{"formula": "triclinic C26H20N4O18Tb2", "sg": "P-1, triclinic", "xc": "DFT-HSE06", "remark": "4f levels left out", "theoretical band gap [eV]": 4.41}
{"formula": "tetragonal NH4AlF4", "sg": "P4_2/mbc, tetragonal", "xc": "r2SCAN+rVV10", "Vzz(N) [×10²¹ V/m²]": 0.023, "nitrogen electric field gradient (EFG) asymmetry parameter": 0.00, "modulus of the nitrogen nuclear quadrupole coupling e²Qq/h [MHz]": 0.011, "highest-frequency N NQR line [MHz]": 0.008, "Vzz(H) [×10²¹ V/m²]": 2.84, "hydrogen electric field gradient (EFG) asymmetry parameter": 0.02}
{"formula": "monoclinic C2H10CdCl4N2", "sg": "P2_1/c, monoclinic", "xc": "r2SCAN+rVV10", "hole DOS effective mass [mₑ]": 2.7, "valence band effective density of states Nv at room temperature [cm^-3]": 1.1e+20, "energy separation between the two highest valence bands [eV]": 0.00}
{"formula": "triclinic SrAg2PbCl8", "sg": "P-1, triclinic", "xc": "r2SCAN+rVV10", "absolute local spin moment on Ag including SOC [μB]": 0.34}
{"formula": "Ba3(PO4)2", "sg": "R-3m", "experimental value": "density = 5.25 g/cm³", "xc": "DFT-r2SCAN", "modulus of rigidity (G) [GPa]": 37.3, "E-modulus [GPa]": 96.9, "Poisson's ratio": 0.30, "mass per unit volume [g/cm3]": 5.22, "bulk modulus [GPa]": 80.3, "universal anisotropy factor AU": 0.50}
{"formula": "orthorhombic SrLa2GeN4", "sg": "Cmcm, orthorhombic", "xc": "r2SCAN shifted to the HSE06 gap", "refractive index n (λ → ∞)": 2.54, "electronic contribution to the dielectric constant": 6.44, "refractive index at 589 nm": 2.81, "birefringence in the long-wavelength limit": 0.107, "refractive-index anisotropy at 589 nm": 0.171, "lowest photon energy with direct absorption coefficient α_dir ≥ 1 μm⁻¹ [eV]": 2.18}
{"formula": "triclinic Na2Ni(C5O5)2·6H2O", "sg": "P-1, triclinic", "xc": "r2SCAN+U+rVV10", "effective hole mass 11° away from the [101] direction [mₑ]": 1.4, "mh* (7° from b) [mₑ]": 3.2, "effective hole mass 15° away from the [10−1] direction [mₑ]": 17}
{"formula": "orthorhombic BaLa2In2S7", "sg": "Pbam, orthorhombic", "xc": "DFT-r2SCAN", "mean Bader atomic volume of barium [Å^3]": 26.8, "mean Bader atomic volume of lanthanum [Å^3]": 20.9, "mean Bader atomic volume of indium [Å^3]": 16.8, "mean Bader atomic volume of sulfur [Å^3]": 28.1}
{"formula": "rhombohedral LuIn(BO3)2", "sg": "R-3, rhombohedral", "xc": "DFT-r2SCAN", "hull distance [meV per atom]": 6, "cohesive energy Ec [eV/atom]": 6.42, "mass per unit volume [g/cm3]": 6.22}
{"formula": "tetragonal BaCuSi2O6", "sg": "I4/mmm, tetragonal", "xc": "DFT-r2SCAN", "bandgap pressure coefficient αP [meV/GPa]": 6.4, "theoretical dE_g/d ln V [eV]": -0.48, "theoretical direct-gap volume deformation potential aV [eV]": -0.56, "normalized volume derivative of the magnetic moment, (V/M)(dM/dV)": 0.03, "bulk modulus [GPa]": 74.4}
{"formula": "tetragonal RhPdAl", "sg": "I4mm, tetragonal", "xc": "DFT-r2SCAN", "ρλ along the worst axis [×10⁻¹⁶ Ω m²]": 10.1}
{"formula": "triclinic Cu2Mn3Sn(PO4)6", "sg": "P1, triclinic", "xc": "r2SCAN+U", "net spin moment [μ_B/atom]": 0.08}
{"formula": "orthorhombic Ti5Si2Bi2", "sg": "Cmce, orthorhombic", "xc": "DFT-r2SCAN", "real part of the dielectric function at 633 nm": 3.6, "absorptive part ε2 of the complex permittivity for 633 nm light": 16}
{"formula": "orthorhombic BaZnOS", "sg": "Cmcm, orthorhombic", "xc": "DFT-r2SCAN", "avg. Bader charge (Ba) [e]": 1.52, "avg. Bader charge (Zn) [e]": 1.06, "avg. Bader charge (O) [e]": -1.39, "avg. Bader charge (S) [e]": -1.20}
{"formula": "orthorhombic Sc2Rh3Si5", "sg": "Ibam, orthorhombic", "xc": "DFT-r2SCAN", "Im ε_inter at ħω = 3 eV": 15, "Im ε_inter at ħω = 5 eV": 9.7}
{"formula": "monoclinic Y2Cr2O7", "sg": "C2/m, monoclinic", "xc": "r2SCAN+U", "Vzz(Y) [×10²¹ V/m²]": 6.50, "yttrium electric field gradient (EFG) asymmetry parameter": 0.77, "Vzz(Cr) [×10²¹ V/m²]": -0.76, "chromium electric field gradient (EFG) asymmetry parameter": 0.97, "modulus of the chromium nuclear quadrupole coupling e²Qq/h [MHz]": 2.77, "highest-frequency Cr NQR line [MHz]": 1.59}
{"formula": "tetragonal GdOI", "sg": "P4/nmm, tetragonal", "xc": "DFT-HSE06", "theoretical band gap [eV]": 4.51}
{"formula": "trigonal DyHoCBr2", "sg": "P3m1, trigonal", "xc": "r2SCAN+rVV10", "CBM effective mass [mₑ]": 0.48}
{"formula": "Sr8Ca3", "sg": "C2/m", "xc": "DFT-r2SCAN", "normalized volume derivative of the magnetic moment, (V/M)(dM/dV)": 2.58, "bulk modulus [GPa]": 13.1}
{"formula": "monoclinic Au7Sn", "sg": "C2/m, monoclinic", "xc": "DFT-r2SCAN", "plasma frequency [eV]": 6.94, "rms electron group velocity at EF [×10⁵ m/s]": 10.8, "ρλ [×10⁻¹⁶ Ω m²]": 11.3, "lowest free-carrier plasma energy [eV]": 6.64, "largest principal plasma frequency [eV]": 7.19, "ρλ product along the best axis [×10⁻¹⁶ Ω m²]": 10.7}
{"formula": "triclinic Cu4O(SeO3)3", "sg": "P-1, triclinic", "xc": "DFT-r2SCAN", "stiffness matrix element C11 [GPa]": 71.2, "stiffness matrix element C12 [GPa]": 21.3, "stiffness matrix element C13 [GPa]": 16.0, "stiffness matrix element C22 [GPa]": 70.1, "stiffness matrix element C23 [GPa]": 31.0, "stiffness matrix element C33 [GPa]": 75.5}
{"formula": "monoclinic Mg2Mn3ScS8", "sg": "C2/m, monoclinic", "xc": "DFT-r2SCAN", "Mn 3d orbital occupancy per atom": 5.2, "occupied Mn 3d band center relative to the Fermi level [eV]": -3.44, "Sc 3d orbital occupancy per atom": 1.6, "S 3p orbital occupancy per atom": 5.0, "occupied S 3p band center relative to the Fermi level [eV]": -3.13}
{"formula": "triclinic C18H22N2O10", "sg": "P-1, triclinic", "xc": "r2SCAN+rVV10 shifted to the HSE06 gap", "lowest photon energy with direct absorption coefficient α_dir ≥ 1 μm⁻¹ [eV]": 3.24, "theoretical excess of the optical onset over the energy gap [eV]": 0.05, "lowest photon energy with direct absorption coefficient α_dir ≥ 10 μm⁻¹ [eV]": 3.45, "direct contribution to the absorption coefficient at 589 nm [per μm]": 0.00, "theoretical maximum power conversion efficiency of a 0.5 μm thick solar cell from direct absorption [%]": 2.3}
{"formula": "cubic ScRhIrZn", "sg": "F-43m, cubic", "xc": "DFT-r2SCAN", "plasma frequency [eV]": 6.14, "rms electron group velocity at EF [×10⁵ m/s]": 6.97, "ρλ [×10⁻¹⁶ Ω m²]": 9.37}
{"formula": "trigonal MgAl2H8", "sg": "P-3m1, trigonal", "xc": "r2SCAN+rVV10", "modulus of the aluminum nuclear quadrupole coupling e²Qq/h [MHz]": 8.60, "highest-frequency Al NQR line [MHz]": 2.58}
{"formula": "triclinic C7H12Cl2O", "sg": "P-1, triclinic", "xc": "DFT-HSE06", "theoretical direct band gap [eV]": 5.54, "theoretical band gap in the presence of spin-orbit coupling [eV]": 5.49}
{"formula": "monoclinic Ca3Pd2Au2", "sg": "C2/m, monoclinic", "xc": "DFT-r2SCAN", "partial DOS of Ca 3d states at EF per eV and Ca atom": 0.32, "partial DOS of Pd 4d states at EF per eV and Pd atom": 0.11, "partial DOS of Au 5d states at EF per eV and Au atom": 0.047}
{"formula": "hexagonal BaAuO2", "sg": "P6_3/mmc, hexagonal", "xc": "DFT-r2SCAN", "magnetic moment at the Au site [μB]": 0.25, "magnetic moment at the O site [μB]": 0.32}
{"formula": "rhombohedral NaInSe2", "sg": "R-3m, rhombohedral", "xc": "DFT-r2SCAN", "Vzz(Na) [×10²¹ V/m²]": -0.179, "sodium electric field gradient (EFG) asymmetry parameter": 0.00, "modulus of the sodium nuclear quadrupole coupling e²Qq/h [MHz]": 0.450, "highest-frequency Na NQR line [MHz]": 0.225, "Vzz(In) [×10²¹ V/m²]": 0.65, "indium electric field gradient (EFG) asymmetry parameter": 0.00}
{"formula": "tetragonal RhPd4Pt15", "sg": "P4/mmm, tetragonal", "xc": "DFT-r2SCAN", "avg. Bader charge (Rh) [e]": 0.33, "avg. Bader charge (Pd) [e]": 0.19, "avg. Bader charge (Pt) [e]": -0.07}
{"formula": "FrMoCl6", "sg": "C2/c", "xc": "DFT-HSE06", "theoretical band gap [eV]": 1.21}
{"formula": "Na2EuGe6O14", "sg": "C2", "xc": "DFT-r2SCAN", "closest Ge–O contact distance [Å]": 1.69, "closest Na–O contact distance [Å]": 2.44, "closest Eu–O contact distance [Å]": 2.49}